Simulation summary

1. cubic strontium iron hydride Sr2FeH6 in Fm-3m: DFT-r2SCAN shear modulus 37 GPa, elastic modulus (E) 92 GPa
2. cupromolybdite (Cu3Mo2O9): r2SCAN+U+rVV10 shear modulus 29 GPa, elastic modulus (E) 75 GPa
3. monoclinic zirconium tantalum nitride ZrTa3N6 in P2_1/m: DFT-r2SCAN shear modulus 150 GPa, elastic modulus (E) 386 GPa
4. thiospinel magnesium thiochromite: r2SCAN+rVV10 shear modulus 35 GPa, elastic modulus (E) 93 GPa
5. monoclinic Ti3ON in C2/m: DFT-r2SCAN shear modulus 95 GPa, elastic modulus (E) 248 GPa
6. NbVSnC in P-3m1, no spin: DFT-r2SCAN shear modulus 80.7 GPa, elastic modulus (E) 207 GPa
7. orthorhombic MnNiGe in Pnma: DFT-r2SCAN shear modulus 52 GPa, elastic modulus (E) 136 GPa
8. hexagonal thorium nickel hydride ThNi2H6 in P6/mmm: DFT-r2SCAN shear modulus 62 GPa, elastic modulus (E) 161 GPa